La<sub>2</sub>Ag<sub>2</sub>O<sub>5</sub> (space group C2/m), -3% equibiaxial strain in (100); r2SCAN+D4; density of electronic states g(E) within roughly 0.2 eV on either side of the Fermi level 0.275 states/eV per atom; average in-plane normal stress (+ tensile, − compressive) -7.032 GPa